HSE run on AgInTeS (space group Cc) finished: magnetization M = 0.00 Bohr magnetons per atom
r²SCAN run on Li2C2O4 (space group P21/c) finished: K0 = 29 GPa
r²SCAN run on MnFe6Co (space group R-3m), interstitial Be atom finished: binding energy of a single interstitial Be atom = -2.56 eV, ΔV_rel(Be_i) = 13.0 Å3, total magnetic moment of the cell with one extra Be atom relative to the pristine cell = 1.25 μ_B
the study of adsorption in HSE06 (starting from r2SCAN+rVV10's structures) run on InVCl3 (11-20) surface (space group P63cm), slab: large finished: ΔE_ads(CO) at the HSE06 level = -0.03 eV
r²SCAN run on TaRuB (100) surface (space group Pmma) finished: surface energy per unit area = 3.12 J/m^2
r2SCAN+rVV10 run on Mg4NiRh (312) surface (space group I422), non-spin-polarized finished: surface energy per unit area = 1.41 J/m^2
r²SCAN run on Bi2ZrO5 (space group Pnma) finished: average volume per atom = 13.4 Å³/atom
RPBE run on Pd4B (space group C2/c), (001) surface finished: surface energy per unit area = 1.12 J/m^2
r²SCAN run on NiIr8 (space group I4/mmm) finished: average volume per atom = 13.9 Å³/atom
r²SCAN run on TiCoGe (space group P-62m) finished: E_f = -0.57 eV/atom
r²SCAN run on ScAg2Sn (space group P4/mmm) finished: magnetization M = 0.00 Bohr magnetons per atom
r²SCAN run on Ti7TaN8 (space group Fm-3m), neutral N vacancy finished: net magnetic moment of the vacancy supercell relative to the pristine supercell = 0.00 μ_B